Calculated properties

When a Zn atom (bonded to 4 O at 1.98 to 2.02 Å) (the higher in coupling of 2 such) in amorphous In-Zn oxide (In:Zn = 1:5) (defect-free, quenched sample 5) is calculated with LAK on r2SCAN geometries (remark: such values missed their lab check; a learned potential made the glass), the quadrupole coupling C_Q of ⁶⁷Zn is 18.7 MHz.

We ran HSE06 on r2SCAN geometries on a Zn atom (bonded to 4 O; 2.66 Å from the defect) at an O vacancy (charge +2; the missing O was bonded to 1 In, 1 Ga and 1 Zn; nearest metals Zn at 2.7 Å, Zn at 2.7 Å, Ga at 2.8 Å, In at 3.1 Å and Ga at 3.6 Å) in non-crystalline In–Ga–Zn oxide with [In]:[Ga]:[Zn] = 2:1:2 (remark: such values missed their lab check; a learned potential made the glass; includes a lasting rearrangement of the glass) and found that its quadrupole coupling C_Q of ⁶⁷Zn is 47.3 MHz.

When a Zn atom (bonded to 4 O; 3.75 Å from the defect) at an O vacancy (charge 0; the missing O was bonded to 2 Ga and 1 Zn; nearest metals Ga at 1.5 Å, Ga at 1.6 Å, Zn at 2.4 Å, Zn at 3.1 Å and Ga at 3.2 Å) in amorphous GaZnO_x (Ga/Zn = 2/1) is calculated with HSE06 on r2SCAN geometries (remark: such values missed their lab check; a learned potential made the glass), the quadrupole coupling C_Q of ⁶⁷Zn is -24.7 MHz.

We ran LAK on r2SCAN geometries on a Zn atom (bonded to 4 O at 1.89 to 2.11 Å) in non-crystalline InGaZnO₄ formed by cooling at 3 kelvin per picosecond (quenched structure 6, no defects) (remark: such values missed their lab check; a learned potential made the glass; the sign means little, as η is near 1) and found that its quadrupole coupling C_Q of ⁶⁷Zn is -27.5 MHz.

We ran r2SCAN with semicore states on a Zn atom (bonded to 5 O at 1.98 to 2.26 Å) in amorphous GaZnO_x (Ga/Zn = 1/2) (quenched structure 4, no defects) (remark: such values missed their lab check; a learned potential made the glass) and found that its quadrupole coupling C_Q of ⁶⁷Zn is 11.6 MHz.

When a Zn atom (neighbours O at 1.92, 1.95 and 1.99 Å; H at 1.63 Å; nearest metal Zn at 2.80 Å; 1.63 Å from the defect) at an O vacancy holding one H (charge -1; as H on metal; the missing O was bonded to 4 Zn; nearest metals Zn at 1.8 Å, Zn at 1.8 Å, Zn at 2.0 Å, Zn at 2.1 Å and Zn at 2.9 Å) in amorphous InZnO_x (In/Zn = 1/2) is calculated with r2SCAN (remark: such values missed their lab check; a learned potential made the glass; it may ionize in a larger cell; metals trap two of the electrons, and in HSE06 such forms are almost never as stable as charge +1; the sign means little, as η is near 1), the quadrupole coupling C_Q of ⁶⁷Zn is -10.6 MHz and the field-gradient asymmetry η is 0.89.

When a Zn atom (bonded to 4 O; 3.64 Å from the defect) at an O vacancy (charge 0; the missing O was bonded to 2 Ga and 1 Zn; nearest metals Ga at 1.2 Å, Ga at 1.7 Å, Zn at 2.7 Å, Ga at 3.1 Å and Zn at 3.3 Å) in amorphous GaZnO_x (Ga/Zn = 1/1) is calculated with LAK on r2SCAN geometries (remark: such values missed their lab check; a learned potential made the glass), the quadrupole coupling C_Q of ⁶⁷Zn is 24.6 MHz.

When a Zn atom (bonded to 3 O; to 4 O without the defect; 3.60 Å from the defect) at an O vacancy (charge +2; the missing O was bonded to 1 Ga and 3 Zn; nearest metals Zn at 2.0 Å, Zn at 2.4 Å, Zn at 2.6 Å, Ga at 2.6 Å and Zn at 3.0 Å) in amorphous GaZnO_x (Ga/Zn = 1/5) is calculated with LAK on r2SCAN geometries (remark: such values missed their lab check; a learned potential made the glass), the quadrupole coupling C_Q of ⁶⁷Zn is 49.4 MHz.

We ran r2SCAN on a Zn atom (bonded to 4 O; 3.15 Å from the defect) at an O vacancy (charge +2; the missing O was bonded to 4 In; nearest metals In at 2.3 Å, In at 2.5 Å, In at 2.7 Å, In at 2.8 Å and Zn at 3.1 Å) in amorphous InZnO_x (In/Zn = 1/1) (remark: such values missed their lab check; a learned potential made the glass; includes a lasting rearrangement of the glass) and found that its quadrupole coupling C_Q of ⁶⁷Zn is 25.4 MHz and its field-gradient asymmetry η is 0.34.

When a Zn atom (bonded to 4 O; 3.82 Å from the defect) at an O vacancy holding two H (charge +2; as one H on metal and a hydroxyl; the missing O was bonded to 2 In and 2 Zn; nearest metals Zn at 1.9 Å, In at 2.2 Å, In at 2.5 Å, Zn at 2.6 Å and Ga at 3.3 Å) in amorphous In-Ga-Zn oxide (In:Ga:Zn = 1:1:2) is calculated with HSE06 on r2SCAN geometries (remark: such values missed their lab check; a learned potential made the glass), the quadrupole coupling C_Q of ⁶⁷Zn is 17.7 MHz.

When a Zn atom (neighbours O at 1.91, 1.99 and 2.07 Å; H at 1.62 Å; nearest metal Zn at 2.74 Å; 1.62 Å from the defect) at interstitial H (charge -1; as H on metal; nearest metals Zn at 1.6 Å, Zn at 1.7 Å, Zn at 2.0 Å, Zn at 2.6 Å and Zn at 3.4 Å) in amorphous In-Zn oxide (In:Zn = 1:3) is calculated with LAK on r2SCAN geometries (remark: such values missed their lab check; a learned potential made the glass; usually not the lowest form at this charge; the sign means little, as η is near 1), the quadrupole coupling C_Q of ⁶⁷Zn is 19.3 MHz and the field-gradient asymmetry η is 1.

When a Zn atom (bonded to 4 O; 3.47 Å from the defect) (the lower in coupling of 2 such) at an O vacancy holding one H (charge -1; as H on metal; the missing O was bonded to 1 Ga and 3 Zn; nearest metals Zn at 1.5 Å, Ga at 1.7 Å, Zn at 2.0 Å, Zn at 2.3 Å and Ga at 3.5 Å) in non-crystalline In–Ga–Zn oxide with [In]:[Ga]:[Zn] = 1:3:6 is calculated with r2SCAN (remark: such values missed their lab check; a learned potential made the glass; metals trap two of the electrons, and in HSE06 such forms are almost never as stable as charge +1), the quadrupole coupling C_Q of ⁶⁷Zn is 16.1 MHz and the field-gradient asymmetry η is 0.49.